First-principles data

| formula | space group | system | functional | remark | result |
|---|---|---|---|---|---|
| elementary step CH<sub>3</sub>OH* → CH<sub>3</sub>* + OH* over Mo(321) in the presence of 2.7 preadsorbed CH<sub>2</sub>CHCH<sub>2</sub> species per nm² | - | A = 1.11 nm² | RPBE//rev-vdW-DF2 | a structure isn't fully relaxed; any barrier to entering the layer is left out | E<sub>TS</sub> relative to the gas-phase reactant 0.89 eV |
| amorphous In-Ga mixed oxide with a molar In-to-Ga ratio of 1:2 | - | O atom (neighbours Ga at 1.75 Å (which has 3 O), In at 2.15 Å (5 O), In at 2.26 Å (7 O); 2.79 Å from the defect) at an O vacancy (charge +2; the missing O was bonded to 2 Ga; nearest metals Ga at 2.2 Å, Ga at 2.7 Å, Ga at 2.9 Å, In at 3.4 Å and In at 3.5 Å), broadening = 1 eV, energy calibrated to expt. ZnO peak | r2SCAN with half a core hole | such values missed their lab check; a learned potential made the glass | O K-edge XAS peak position (5th of 5 peaks) 546.1 eV |
| wurtzite AlN | P63mc | C on Al's site, net spin 1 μB at charge -2 and 0 μB at charge -3, in a metastable form at charge -3 | HSE06 | it has rearranged away from the named sites; one charge is never the lowest (negative U); such energies were too low in their lab check | vertical photoionization energy for electron emission from charge state -3 1.75 eV; E<sub>em</sub> for hole capture at q = -3 (vertical, if radiative) 3.84 eV |
| triply charged cation [Ni(NH<sub>3</sub>)(H<sub>2</sub>O)<sub>5</sub>]³⁺ in water | - | octahedral coordination, spin doublet | ωB97M-V/SMD//B3LYP-D4 with no outer waters | - | E(HOMO) -12.216 eV; lowest unoccupied MO energy (orbital may be spatially diffuse) -3.718 eV; continuum solvation energy -2013.5 kJ/mol; dipole moment about the center of mass 4.34 D |
| amorphous multicomponent oxide with In, Ga and Zn cations in a mole ratio of 2:3:1 | - | O atom (bonded to 2 In and 2 Ga; 2.64 Å from the defect) at an O vacancy (charge +2; the missing O was bonded to 4 In; nearest metals In at 2.0 Å, In at 2.3 Å, In at 2.3 Å, In at 2.4 Å and Ga at 3.8 Å) | HSE06 on r2SCAN geometries | such values missed their lab check; a learned potential made the glass; includes a lasting rearrangement of the glass | oxygen-17 quadrupolar coupling C_Q 3.47 MHz |
| monoclinic HfO<sub>2</sub> | P2<sub>1</sub>/c | La–Nb defect pair (La<sub>Hf</sub>–Nb<sub>Hf</sub>), lowest formation energy configuration for each q | HSE06 | the supercell may bias an open shell's anisotropy; not checked against measurements | formation energy change ΔE<sub>form</sub> at the VBM for defect charge -1 and a -1.5% hydrostatic change in cell volume 232 meV; formation energy change ΔE<sub>form</sub> at the VBM for defect charge -1 and a +1.5% hydrostatic change in cell volume -235 meV; formation enthalpy change of the defect in charge state -1 with +2% equibiaxial strain in the (001) plane, Fermi energy at the valence-band edge -500 meV; change in defect formation energy at -1% strain under uniaxial stress along [100], charge state -1, Fermi level at the VBM 111 meV; change in defect formation energy at +1% strain under uniaxial stress along [100], charge state -1, Fermi level at the VBM -118 meV |
| single Cu adatom on a pseudomorphic Cu bilayer on the Pt(111) surface | - | - | transition-state theory on RPBE with PBEsol's prefactor | not checked against measurements; it's partly embedded in the top layer; the added element's arrangement is assumed; the prefactor is assumed, and may be tenfold off | rate per path of the adatom exchange mechanism with a surface-layer atom at 25 °C 8.1e+07 s⁻¹; rate per path of the adatom exchange mechanism with a surface-layer atom at 100 °C 7.4e+08 s⁻¹; rate per path of the adatom exchange mechanism with a surface-layer atom at 250 °C 9.1e+09 s⁻¹; rate per path of the adatom exchange mechanism with a surface-layer atom at 400 °C 3.7e+10 s⁻¹ |
| antipolar orthorhombic (Pbca) ZrO2 with Al on 12.5% of the cation sites and W on 6.25% of the cation sites | - | stress-free, one quasi-random Zr26Al4W2O64 cell | PBEsol | not checked against measurements | ΔE relative to the monoclinic phase 90.4 meV per formula unit |
| α-Al2O3 | R-3c | La on Al's site, net spin 1 μB at charge +1 and 0 μB at charge 0 | HISS | this method missed its lab check | charge-state transition level (+1/0) referenced to the VBM 1.21 eV; charge-state transition level (+1/0) under the CBM 8.24 eV |
| oxidation of the SiGe model compound Si(GeH<sub>3</sub>)<sub>3</sub>–H at the Si–H bond with ClO⁻ in aqueous solution | - | extra explicit H2O: 3, etchant: 1 M, path: alternative to the lowest found, mechanism: one-step oxidation | LC-ωPBE-D3(BJ)/SMD//B3LYP-D4 | this method missed its lab check; only the oxidant's O transfer was searched, and its Cl transfer may be much faster | Δ‡G at 25 °C (greatest increase from the reactants or any preceding local minimum) 131.5 kJ/mol |
| the reaction Si2H6* → 2 SiH3* on Rh(211) precovered with 5.6 Cl per nm² | - | 1.07 nm² cell | RPBE//rev-vdW-DF2 | an adsorbed state may be short-lived; the path may rise further; only an estimate, as no saddle converged | reverse barrier referenced to the products adsorbed separately 3.03 eV |
| amorphous Ga-Zn oxide (Ga:Zn = 5:1) | - | O atom (bonded to 2 Ga and 1 Zn at 1.80 to 2.07 Å), defect-free, quenched sample 4 | HSE06 on r2SCAN geometries | such values missed their lab check; a learned potential made the glass | oxygen-17 quadrupolar coupling C_Q -4.22 MHz |